Computed values

1. RuNiGe4 (space group R-3m, #166), neutral Ni vacancy, 24 atoms per supercell, pure elements as reference: MACE-MPA-0 (machine-learned potential) formation energy 1.19 eV